DFT-r2SCAN run on a regular Si-Si bond near the interface of Si4O5N2 on Si(001), 0.1 Å into the amorphous Si4O5N2 from interface 2, at a site bonded to 1 N + 3 Si, Fermi level at the VBM of Si (remark: one site in one model; a lower state of another sort isn't counted; not checked against measurements) finished: ΔE_f for charge 0 relative to the neutral site as built = 0.00 eV
HISS run on normal near-interfacial Si-Si bond in a nitrided-SiO₂-on-Si structure ((001) orientation), 1.1 Å into the Si from interface 2, at a site bonded to 1 O + 3 Si, Fermi level at the VBM of Si (remark: one site in one model; not checked against measurements) finished: ΔE_f for charge 0 relative to the neutral site as built = 0.00 eV
DFT-r2SCAN run on regular Hf atom (as a self-trapping site) near the interface of amorphous HfO2 on amorphous SiO2, 1.7 Å into the amorphous HfO2 from interface 1, at a site bonded to 6 O, Fermi level at the VBM of amorphous HfO2 (remark: one site in one model; not checked against measurements) finished: ΔE_f for charge 0 relative to the neutral site as built = 0.00 eV, ΔE_f for charge -1 relative to the neutral site as built = 4.28 eV, ΔE_f for charge -2 relative to the neutral site as built = 8.98 eV
DFT-HSE06 run on normal near-interface C-C bond in model 4 of the polar-face SiO₂/4H-SiC stack, 1.1 Å into the 4H-SiC from interface 1, the Si face, (0001), of 4H-SiC against SiO2, at a site bonded to 1 C + 3 Si, Fermi level at the VBM of 4H-SiC (remark: one site in one model; the defect moves or rebonds away from this site; not checked against measurements) finished: ΔE_f for charge +2 relative to the neutral site as built = -0.19 eV, ΔE_f for charge +1 relative to the neutral site as built = 0.89 eV